Q: What does r2SCAN with semicore states give for a Ga atom (bonded to 4 O at 1.83 to 1.88 Å) in amorphous mixed oxide of indium, gallium and zinc in the atomic proportions 1:3:2 (no defects, quench #8) (remark: such values missed their lab check; a learned potential made the glass)?
A: The C_Q(⁷¹Ga) is 12.0 MHz.

Task: estimate the r²SCAN result for the (As_Ga–Be_Ga) defect complex in zinc-blende GaAs (F-43m, No. 216) (charge +1, Cs symmetry, local vibrational mode: the 2nd highest of 3).
Answer: KE(defect Be)/KE(mode) 0.93, mode kinetic energy fraction on As at 2.31 Å from the defect's Be 0.02 and displacement angle θ relative to ⟨100⟩ (defect Be) 14 degrees

Q: What does HSE06 give for Vac_O in α-quartz GeO2 (P3_121, No. 152) (net spin moment: 0 μB for charge +2, 1 μB for charge +1) (remark: one charge is never the lowest (negative U))?
A: The mass-weighted lattice relaxation ΔQ between the +2 and +1 charge states is 12.44 amu^½ Å and the largest atom displacement on changing charge state, +2/+1 is 1.26 Å.

Q: What does r2SCAN+rVV10 give for a rutile TiO2 supercell (16 formula units) with 1 V substituting for Ti and 1 N for O (space group Cm, lowest-energy configuration sampled, fully relaxed at zero pressure, a ≤ b in the parent rutile frame) (remark: not checked against measurements)?
A: The lattice constant a is 4.588 Å, the lattice constant b is 4.588 Å, the length of lattice vector c is 2.949 Å, the volume per formula unit is 31.03 Å3 and the greatest deviation of any interaxial angle from 90° is 0.3 degrees.

Task: estimate the r2SCAN-D4/SMD//B3LYP-D4 result for HF attack on the Si-O bond of the cluster Si(OH)3-OC(O)CH3 representing deposited SiO2, aqueous phase (3 extra explicit H2O, [etchant] = 1 M, associative pathway) (remark: this method missed its lab check).
Answer: Gibbs energy of activation at 25 °C taken as the largest increase from the reactants or any preceding minimum 31.7 kJ/mol and log10 k (Eyring, per bond, k in s⁻¹, 25 °C, 1 M etchant) 7.2

Task: estimate the r²SCAN result for an O atom (bonded to 3 In and 1 Ga; 3.30 Å from the defect) at an O vacancy (charge 0; the missing O was bonded to 1 Ga and 3 Zn; nearest metals Zn at 1.6 Å, Ga at 1.7 Å, Zn at 2.3 Å, Zn at 2.5 Å and In at 3.2 Å) in amorphous In-Ga-Zn oxide (In:Ga:Zn = 3:2:1) (remark: such values missed their lab check; a learned potential made the glass).
Answer: oxygen-17 quadrupolar coupling C_Q 2.63 MHz and η (EFG) 0.52

Q: What does r²SCAN give for a Zn atom (bonded to 4 O; to 3 O without the defect; 3.90 Å from the defect) at an O vacancy holding one H (charge +1; as H on metal; the missing O was bonded to 1 In and 3 Zn; nearest metals In at 2.0 Å, Zn at 2.1 Å, Zn at 2.3 Å, Zn at 3.1 Å and Zn at 3.2 Å) in a-InZnO (In:Zn = 1:5) (remark: such values missed their lab check; a learned potential made the glass)?
A: The ⁶⁷Zn quadrupolar coupling constant C_Q is 31.9 MHz and the η (EFG) is 0.59.

Task: estimate the rev-vdW-DF2 result for the transition state for diffusion of F into the Si-terminated PtSi(011) surface (axes b < a < c, the most weakly bound atom of an adsorbed layer of 5.1 F atoms/nm² (4 per cell), with the others left on the surface, between its most stable site up to 2.37 Å deep and that 2.37 to 4.73 Å deep).
Answer: height of F relative to the top atomic plane of the clean surface -3.71 Å, shortest F–Si distance 1.66 Å, distance d_F–F to the nearest neighbouring F of the overlayer 5.96 Å and QTAIM charge of F -0.88 e

Q: What does r2SCAN-D4//ωB97X-D3(BJ) give for the gas-phase protolysis Pt(MeCp)(CH3)2Cl + HCl → Pt(MeCp)(CH3)Cl2 + CH4 (remark: the same calculation in ωB97M-V missed its lab check on activation energies)?
A: The TS enthalpy at 298 K relative to separated reactants (singlet pathway, step 2 of 2) is 112.7 kJ/mol.

Task: estimate the r2SCAN+rVV10//rev-vdW-DF2 result for CHOH* → HCO* + H* on Rh(100) (remark: not checked against measurements).
Answer: reaction energy for separately adsorbed reactants and products -0.85 eV

Q: What does harmonic transition-state theory on RPBE//rev-vdW-DF2 give for the elementary step Si2Cl6* → SiCl2SiCl3* + Cl* on CoSi(100) (Co/Si termination, PF3 precoverage 3.4 nm⁻²) (A = 1.17 nm²) (remark: may be too fast, as any rise to the separated fragments isn't counted)?
A: The log10 of the reactive sticking coefficient at 300 °C, neglecting site blocking by the layer is -17.3.

Task: estimate the HSE06 on r2SCAN geometries result for an O atom (bonded to 2 In and 1 Ga; 3.16 Å from the defect) at two interstitial H from a split H2 (charge 0; as one H on metal and a hydroxyl; the metals nearest to either H are Zn at 1.6 Å, Ga at 2.4 Å, Zn at 2.5 Å, Ga at 2.6 Å and Zn at 2.7 Å) in low-density a-InGaZnO4 model with ρ = 5.53 g·cm⁻³ (remark: such values missed their lab check; a learned potential made the glass).
Answer: oxygen-17 quadrupolar coupling C_Q 5.63 MHz

Q: What does rev-vdW-DF2 give for NiCp2 adsorbed on Al-terminated Ni2Al3(10-11) (remark: this method missed its lab check on binding energies)?
A: The harmonic ΔG_ads at 200 °C, 10 Pa is -0.51 eV, the harmonic ΔG_ads at 300 °C, 10 Pa is -0.22 eV and the harmonic ΔG_ads at 400 °C, 10 Pa is 0.07 eV.

Task: estimate the TASK result for S_O near the amorphous HfO2/WS2 monolayer heterointerface (a-HfO2 side, 1.3 Å from interface 1, site with 3 Hf nearest neighbors) (remark: one site in one model; a metastable level in HSE06; includes a wider rearrangement of the stack; the same calculation in HSE06 missed its lab check).
Answer: ε(+2/+1) − E_VBM (monolayer WS2) 0.61 eV

Q: What does r²SCAN give for an O atom (bonded to 2 Ga and 2 Zn; 3.70 Å from the defect) at an O vacancy holding one H (charge -1; as H on metal; the missing O was bonded to 2 Ga and 1 Zn; nearest metals Ga at 1.6 Å, Zn at 1.8 Å, Ga at 3.1 Å, Zn at 3.4 Å and Ga at 3.5 Å) in a-GaZnO (Ga:Zn = 2:1) (remark: such values missed their lab check; a learned potential made the glass; metals trap two of the electrons)?
A: The oxygen-17 quadrupolar coupling C_Q is -2.53 MHz and the η (EFG) is 0.82.

Q: What does transition-state theory on HSE06-D3(BJ)//r2SCAN+rVV10 give for the etch step CF3I(g) → CF3 (on 1 O) + I (on 1 Al), with the surface's O-Al and O-Al formed, and O-Al parted (CF3I breaking its C-I bond) on bare amorphous Al2O3 (1.11 nm² cell) (remark: not checked against measurements; one patch of a glass that a learned potential made)?
A: The log10(r/s⁻¹) for barrier crossing per vacant site from the gas at 1 Torr and 25 °C is -15.6, the log10(r/s⁻¹) for barrier crossing per vacant site from the gas at 1 Torr and 250 °C is -8.3, the log10(r/s⁻¹) for barrier crossing per vacant site from the gas at 1 Torr and 600 °C is -4.2, the log base 10 of the per-second reaction rate constant of the adsorbed species at 25 °C is -13.4, the log base 10 of the per-second reaction rate constant of the adsorbed species at 250 °C is -2.3 and the log base 10 of the per-second reaction rate constant of the adsorbed species at 600 °C is 3.7.